First-principles data

formula	symmetry	system	theory	remark	ω_max(Γ) [1/cm]
PbGe3	Cmcm	at the lattice parameters of SnGe3	PET-OMat-S (machine-learned potential)	without LO-TO splitting	260
Co5PdNi	Cm	-	EAM (force field)	without LO-TO splitting	291
Ge5Si	P3m1	+2.25% (11-20) biaxial strain	PBE	without LO-TO splitting	364
Sc2In2BN5	Cm	-	PET-OMat-S+D3(BJ) (machine-learned potential)	without LO-TO splitting	1122
SrAgSeH	P4/nmm	-	PET-MAD-S 1.6 (machine-learned potential)	without LO-TO splitting	894
LuTaO4	Pnc2	-	r2SCAN+rVV10	doubtful: it relaxed to a cell whose proportions differ from the given one's by over 8%; without LO-TO splitting	809
AgInCuSn	Pm	-	PBE	without LO-TO splitting	177
AgLi2Sb	Fm-3m	-	PBE+D4	without LO-TO splitting	324